Compound & Method & Remark & log10 of the upper limit to the high-pressure-limit rate constant (s⁻¹) at 200 °C & log10 of the upper limit to the high-pressure-limit rate constant (s⁻¹) at 300 °C & log10 of the upper limit to the high-pressure-limit rate constant (s⁻¹) at 400 °C \\
\hline
the gas-phase reaction InMe2(OMe) → InMe(OMe) + Me & a collision-limit estimate on PBE0-D3(BJ) & not checked against measurements & -9.1 & -4.3 & -0.9 \\
gas-phase reaction Te(iBu)Cl → TeCl + iBu & a collision-limit estimate on ωB97M(2)//PBE0-D3(BJ) & not checked against measurements; spin-orbit coupling is treated only roughly & -6.3 & -1.9 & 1.2 \\
the gas-phase reaction Mo(iPrCp)2H2 → Mo(iPrCp)2H + H & a collision-limit estimate on ωB97M(2)//PBE0-D3(BJ) & not checked against measurements & -15.1 & -9.5 & -5.6 \\
gas-phase reaction Te(tBu)2 → Te(tBu) + tBu & a collision-limit estimate on CCSD(T)//PBE0-D3(BJ) & not checked against measurements; spin-orbit coupling is treated only roughly & -1.8 & 2.0 & 4.7 \\
the gas-phase reaction Cr(CO)5(PEt3) → Cr(CO)5 + PEt3 & a collision-limit estimate on r2SCAN-D4//PBE0-D3(BJ) & not checked against measurements & -3.9 & 0.3 & 3.2 \\
gas-phase reaction ReI(CO)5 → Re(CO)5 + I & a collision-limit estimate on r2SCAN-D4//PBE0-D3(BJ) & not checked against measurements & -9.7 & -5.0 & -1.7 \\
gas-phase reaction BMe2(NCO) → BMe2 + NCO & a collision-limit estimate on PBE0-D3(BJ) & not checked against measurements & -43.3 & -32.4 & -24.8 \\
gas-phase reaction AuMe(SMe2) → AuMe + Me2S & a collision-limit estimate on ωB97M(2)//PBE0-D3(BJ) & not checked against measurements & 1.8 & 4.4 & 6.3 \\